Computed values

Zr5Ti3N4 [Pmm2]; r²SCAN; lattice constant a: 3.209 Å; lattice constant b: 7.379 Å; lattice constant c: 7.500 Å
Cs2Hg3Se4 [C2/m], neutral Cs vacancy, 36-atom cell, from the pure elements; HSE (remark: doubtful: it includes the strain energy of another functional's geometry); formation energy: 3.36 eV